| Formula | Space group | System | Method | Remark | Result |
|---|---|---|---|---|---|
| Ir_6 cluster supported on a MoS2 monolayer | - | minimum-energy configuration found, non-reacted with the surface | GGA-PBEsol | the same calculation in r2SCAN+rVV10 missed its lab check; rests on an intact structure that is metastable against reacting with the surface | fragmentation energy, N → 4 + 2 atoms, both fragments adsorbed 2.58 eV; fragmentation energy, N → 3 + 3 atoms, both fragments adsorbed 3.17 eV |
| wurtzite-type CoO(0001) surface with a bridging OH coverage of 5.7 nm⁻² (model of the native oxide of Co) | - | inhibitor layer of (dimethylamino)trimethylsilane (bound by SiMe3(NMe2) + H* → SiC3H9* + C2H7N), lateral cell area: 1.40 nm² | rev-vdW-DF2//r2SCAN+rVV10 | r2SCAN+rVV10 missed its lab check on layers' densities and losses; this layer may not form; this method nearly closes the oxide's gap | saturation coverage, until sites run out or further molecules gain over 0.5 eV less than the first 2.8 molecules per nm² |
| polar o-Hf0.5Zr0.5O2 with 12.5% of the cations replaced by Te | - | fully relaxed at zero stress, one Hf14Zr14Te4O64 special quasirandom structure, uniform switching path that exchanges the polar and spacer layers | r2SCAN+rVV10 | another path to the same state is lower | cell volume per cation at the saddle point 37.04 Å³; calculated energy band gap (at the transition state) 3.34 eV |
| amorphous Si3N4, surface groups: 4.3 NH2/nm² + 4.3 NH/nm² | - | reaction [C2H4S2]H* + HfCl4 → [C2H4S2]HfCl3* + HCl at a full inhibitor layer of 1,2-ethanedithiol (bound by ethanedithiol + NH2* → C2H5S2* + NH3; 3.4 per nm²), supercell area 1.16 nm², p_gas = 10 Pa | transition-state theory on optB88-vdW//r2SCAN+rVV10 | not checked against measurements; its edge-sharing tetrahedra may be unusually reactive; one patch of a glass that a learned potential made; the reference layer relaxed to a lower form; the slab has a lower form; with estimated vibrations | activation energy for reaction out of the adsorbed state from the Arrhenius equation at 250 °C 1.05 eV; log10 of the first-order rate constant for reaction of the adsorbed species, in s⁻¹, at 250 °C 3.0; log k_b (base 10, backward reaction, s⁻¹) at 250 °C 12.4; log10 γ (γ = reaction probability per collision) at 250 °C -3.1 |
| H interstitial in a TiN(001)/monoclinic HfO2(010)/TiN(001) stack containing 7.5 additional O per nm² | - | sheet concentration of 9.4×10¹³ cm⁻² in monoclinic-phase HfO2, located 6.6 Å from the electrode's outer atomic plane at interface 1 | LAK | one site in one model | charge state of the defect when the electrode sets the Fermi level 1 e; number of electrons transferred from the defect to the electrode (Bader) 0.37; Bader charge of the H atom 0.58 e |
| electron-induced loss of a singly charged chlorine cation from gas-phase B(GeH3)Cl2 leaving neutral B(GeH3)Cl and 2 free electrons | - | - | B2GP-PLYP-D3(BJ)//ωB97X-D3(BJ) | not checked against measurements | thermochemical threshold at 0 K 17.92 eV |
| Al | Fm-3m | decohesion at a (111) layer of selenium atoms substituting for aluminum, Γ_Se = 3.63 nm⁻² (1 per 4 primitive 2D cells), cell charge q = 0, cleaved between atomic planes spaced by 2.30 Å | r²SCAN | - | normal traction T_n at rigid opening δ = 2.2 Å 1.86 GPa |
| amorphous In-Ga mixed oxide with a molar In-to-Ga ratio of 3:1 | - | O atom (bonded to 2 In and 1 Ga at 1.85 to 2.25 Å), no defects, quench #3 | HSE06 on r2SCAN geometries | such values missed their lab check; a learned potential made the glass; the sign means little, as η is near 1 | ¹⁷O C_Q -3.41 MHz |
| vapor-phase ligand metathesis of MoO2F2 with SiH2Cl2 giving MoO2ClF and SiH2ClF | - | - | transition-state theory with Eckart tunneling on PW6B95-D3(BJ)//ωB97X-D3(BJ) | not checked against measurements | log₁₀[k_∞(100 °C)/(cm³ molec⁻¹ s⁻¹)] -21.2; log₁₀[k_∞(200 °C)/(cm³ molec⁻¹ s⁻¹)] -19.9; log₁₀[k_∞(300 °C)/(cm³ molec⁻¹ s⁻¹)] -19.0; log₁₀[k_∞(400 °C)/(cm³ molec⁻¹ s⁻¹)] -18.3 |
| molybdenum interstitial in amorphous Zr2Al2O7 | - | total charge +6, E_F halfway between the band edges, sample mean over cells with the metal at each cell's lowest-energy site | DD-PBE0 on r2SCAN geometries | not checked against measurements; a learned potential made the glass | solution energy relative to a free Mo atom -2.29 eV |
| PH2 adsorbed on Ru(0001) | - | - | RPBE//rev-vdW-DF2 | the same calculation in rev-vdW-DF2 missed its lab check | formation energy ΔE_f with respect to gaseous PH3 and H2 -1.55 eV |
| Pd3NaSi2 | Imm2 | relaxed using the r2SCAN functional, c the shortest axis and b the longest | r2SCAN + spin-orbit coupling | - | G/A (ballistic) across (001) 0.252 ×10¹⁵ S/m²; G/A (ballistic) across (100) 0.222 ×10¹⁵ S/m²; G/A (ballistic) across (010) 0.266 ×10¹⁵ S/m²; G/A (ballistic) across (110) 0.255 ×10¹⁵ S/m²; G/A (ballistic) across (101) 0.256 ×10¹⁵ S/m²; G/A (ballistic) across (011) 0.260 ×10¹⁵ S/m² |
| GaAs (F-43m) with Cd on 3.12% of the Ga sites (6.9×10²⁰ cm⁻³) | - | periodic array of neutral dopants, at the undoped r2SCAN lattice, no spin-orbit coupling | r²SCAN | not checked against measurements | E_VBM − E_F (pristine host, rigid bands, equal hole concentration) 0.225 eV; rigid-band density of states at the Fermi level of the undoped host at the same hole concentration 4.7e+21 per eV per cm³ |
| baddeleyite-type HfO2 | - | Si in an interstitial position (Si(i)), atoms exchanged with reservoirs of the pure elements | rev-vdW-DF2 with HSE06 band edges | a lower state may be missing; an unsure finite-size correction; not checked against measurements | defect formation energy E^f for a mid-gap Fermi level 1.66 eV; preferred defect charge q with the electron chemical potential at mid-gap 4 e |
| amorphous phase of In-Ga-Zn-O with 2:1:3 cation stoichiometry | - | Zn atom (bonded to 4 O; 3.85 Å from the defect) at an O vacancy (charge +2; the missing O was bonded to 2 In, 1 Ga and 1 Zn; nearest metals In at 2.4 Å, In at 2.5 Å, Zn at 2.6 Å, Ga at 2.8 Å and Zn at 2.9 Å) | r²SCAN | such values missed their lab check; a learned potential made the glass | C_Q(⁶⁷Zn) 25.7 MHz; EFG asymmetry parameter η 0.37 |
| dimer-reconstructed Si(100)-(2×1) surface with each dimer atom capped by one Cl | - | etch step (*Si)SiCl3 + Cl(g) → *Si• + SiCl4(g) (Cl• breaking the last Si-Si back bond; once the site has reacted with 2 Cl2; Ge in place of one of the site's Si neighbours), lateral cell area of 1.18 nm² | transition-state theory on HSE06-D3(BJ)//r2SCAN+rVV10 | this method missed its lab check on barriers; a lower path may exist; includes the strain of a crowded layer; semilocal DFT tends to lower or remove radicals' barriers | log10 k_ads→TS (s⁻¹) at 25 °C, adsorbed state as reactant 2.1; log10 k_ads→TS (s⁻¹) at 250 °C, adsorbed state as reactant 6.5; log10 k_ads→TS (s⁻¹) at 600 °C, adsorbed state as reactant 8.9 |
| baddeleyite (ZrO2) | - | Ni on the Zr site (Ni(Zr)), most favourable atomic arrangement for each defect charge | r²SCAN | not checked against measurements | (-/2-) charge transition level above the VBM 1.18 eV; pressure derivative of the (-1/-2) level position above the valence-band maximum 22 meV/GPa; pressure coefficient of E_C − ε(-1/-2) -22 meV/GPa |
| transition state of the gas-phase reaction Si(CH3)3(NHSi(CH3)3) + Si(NH2)4 → Si(CH3)3(NHSi(NH2)3) + Si(CH3)3(NH2) | - | singlet path; second reactant: a molecular model of an amino group; surface modeled: silicon nitride | ωB97X-D3(BJ) | - | abs(ν_imag) 354 1/cm; overall charge on the first reactant's atoms by Hirshfeld (stockholder) partitioning 0.18 e |
| MoO2Br adsorbed on Mo(321) | - | - | rev-vdW-DF2 | some starts fell apart, so it may be short-lived | ΔZPVE on adsorption 0.02 eV; net charge of the adsorbed species by Bader analysis -1.90 e; change in work function due to adsorption of one adsorbate per 1.11 nm² 0.17 eV; maximum harmonic vibrational wavenumber of the adsorbate 498 1/cm |
| Ge | - | Mg in an interstitial position (Mg(i)), q = +2 | GGA-PBEsol | the host's gap nearly or wholly closes in this functional | onsite force constant Φ_ii of the magnesium atom along any direction 5.8 eV/Å² |
| reaction between surface-bound AlCl and H that leaves Al and HCl adsorbed on the (111) plane of copper | - | - | rev-vdW-DF2 | this method puts whole depositions too far uphill | ΔE_r (each adsorbed species calculated separately) 1.99 eV |
| gas-phase reaction Ru(CO)4(PEt3) → Ru(CO)3(PEt3) + CO | - | - | PBE0-D3(BJ) | - | d_reactant(Ru-C), leaving ligand 1.923 Å; total Mayer-Wiberg bond order to the leaving ligand 0.83; relaxed stretching force constant of the bond being broken 255 N/m; sum of Bader atomic charges over the leaving ligand in the reactant -0.26 e; non-ZPE-corrected dissociation energy to fragments in their unrelaxed geometries 204 kJ/mol |
| interstitial H in amorphous In-Ga-Zn oxide (In:Ga:Zn = 1:3:6) | - | charge -1, with H bonded to Ga at 1.57 Å, In at 2.44 Å, and 2.53 Å from the nearest O | r²SCAN | a learned potential made the glass; this method's wavenumbers just missed their lab check | ω_max of H (harmonic) 1890 1/cm; H Bader charge -0.43 e |
| wz-GaN:Sc (33.3 at.% of cations) with Sc in unbroken [0001] columns | - | variable-cell relaxation to zero stress, Ga32Sc16N48 supercell | LDA | not checked against measurements | basal-plane static dielectric constant at fixed strain 10.98; static dielectric tensor component ε_33 at fixed strain 13.02 |
| gas-phase reaction SnCl3(hfac) → SnCl3 + hfac | - | hfac: hexafluoroacetylacetonato | PBE0-D3(BJ) | not checked against measurements | bond dissociation enthalpy, ΔH_298 283.4 kJ/mol; ΔS(298 K, 1 bar) for the reaction 210 J/(mol K) |
| fluorinated α-Al2O3(1-102), with 8.2 terminal F and 8.2 bridging F per nm² | - | etch step *AlF3 + HCl(g) → *AlF3-Cl + H (on 1 O) (HCl splitting its H-Cl bond), periodic slab with a lateral area of 1.22 nm² | HSE06-D3(BJ)//r2SCAN+rVV10 | not checked against measurements; a surface atom is also pulled from its site; other bonds change too; the product isn't quite the equation's; the surface is metastable, as it has a lower form | reaction energy from separated reactants to product -1.16 eV |
| amorphous InGaZnO4 of low density (5.24 g/cm³) | - | O atom (bonded to 2 In and 1 Zn; 2.87 Å from the defect) at an O vacancy holding two H (charge +2; as one H on metal and a hydroxyl; the missing O was bonded to 2 Ga and 1 Zn; nearest metals Ga at 1.8 Å, Zn at 2.0 Å, Ga at 2.7 Å, Zn at 3.1 Å and Zn at 3.6 Å) | HSE06 on r2SCAN geometries | such values missed their lab check; a learned potential made the glass | ¹⁷O C_Q -4.27 MHz |
| gaseous CoO | - | - | r2SCAN-D4//PBE0-D3(BJ) | - | energy of the broken-symmetry doublet relative to the quartet 63.8 kJ/mol |
| otherwise hydrogen-covered silicon (110) surface | - | reaction SiH3CH3(g) → SiH2CH3* + H* (dissociative adsorption) at two bonded surface atoms (bare Ge and bare Ge), 1.25 nm² slab cell | transition-state theory on HSE06-D3(BJ)//r2SCAN+rVV10 with a ωB97M-V cluster correction | r2SCAN+rVV10 missed its lab check on barriers | log10 k_ads→TS (k in s⁻¹) at 800 °C 8.1; log10 k_ads→TS (k in s⁻¹) at 1000 °C 8.7 |
| hole-induced peroxide defect (self-trapped holes, net charge +2) in amorphous In-Ga-Zn oxide of atomic ratio In:Ga:Zn = 4:1:1 | - | arithmetic mean over sites at the VB maximum, E_C − E_F = 0, reference: pristine film | HISS | a learned potential made the glass; not checked against measurements, and a related check on crystals missed | formation energy at charge +2 3.40 eV |
| tetragonal (P42/nmc) ZrO2 with Mn on 3.12% of the cation sites and compensating vacancies on 1.56% of the O sites | - | stress-free, one quasi-random Zr31MnO63 cell | LDA | not checked against measurements | one third of the trace of the optical dielectric tensor 5.62 |
| the gas-phase reaction Zr(MeCp)(OiPr)3 → Zr(MeCp)(OiPr)2 + OiPr | - | - | PBE0-D3(BJ) | - | d_reactant(Zr-O), leaving ligand 1.936 Å; total Mayer-Wiberg bond order to the leaving ligand 0.96; relaxed stretching force constant of the bond being broken 323 N/m; sum of Bader atomic charges over the leaving ligand in the reactant -0.66 e; non-ZPE-corrected dissociation energy to fragments in their unrelaxed geometries 485 kJ/mol |